DFT results

C11H15Cl2NO2 in P21 by r2SCAN+rVV10 → minimum H–Cl interatomic distance 2.03 angstrom